Computed values

We ran r2SCAN+rVV10 on the surface obtained from bare monoclinic HfO2(-111) by removing 0.8 O per nm² and filling the vacated sites with S (1.31 nm² cell) (remark: from a provisional projection) and found that its baseline mean ICOHP per surviving Hf–O back bond, prior to modification, surface Hf that goes on to bond 1 added S is -4.87 eV and its mean ICOHP of the intact Hf–O back bonds after modification, for surface Hf bonded to 1 added S is -4.94 eV.
When an initially bare amorphous InGaZnO4 slab with 6.0 O/nm² removed and 2 Br added in place of each (1.16 nm² cell) is calculated with r2SCAN+rVV10 (remark: a rebuilt layer, which a real surface needn't reach; from a provisional projection; one patch of a glass that a learned potential made), the pre-modification ⟨ICOHP(In–O)⟩ over unbroken backbonds of outward-displaced surface In coordinated by 3 added Br is -5.23 eV and the ICOHP on the modified surface averaged over the intact backbonds to O neighbors of a raised surface In bearing 3 added Br is -4.52 eV.
We ran r2SCAN+rVV10 on a rearranged form of amorphous SiO2 with F, after replacing 2.1 O per nm² by 2 F each (1.45 nm² cell) (remark: from a provisional projection; one patch of a glass that a learned potential made) and found that its baseline mean ICOHP per surviving Si–O back bond, prior to modification, surface Si that goes on to bond 1 added F is -9.01 eV and its mean ICOHP of the intact Si–O back bonds after modification, for surface Si bonded to 1 added F is -9.15 eV.
When a-TiO2(101) (a = anatase), initially bare, with 5.2 O per nm² each replaced by 2 Br (1.16 nm² cell) is calculated with r2SCAN+rVV10 (remark: a rebuilt layer, which a real surface needn't reach; from a provisional projection), the baseline mean ICOHP per surviving Ti–O back bond, prior to modification, surface Ti that goes on to bond 1 added Br is -4.20 eV and the mean ICOHP of the intact Ti–O back bonds after modification, for surface Ti bonded to 1 added Br is -4.17 eV.